DFT results

Compound; Theory; Remark; Thermochemical onset at 0 K [eV]
gas-phase dissociative ionization e⁻ + Si(NMe2)3(OMe) → Si(NMe2)3 + OCH3⁺ (rearranged) + 2 e⁻; r2SCAN-D4//ωB97X-D3(BJ); not checked against measurements; 12.24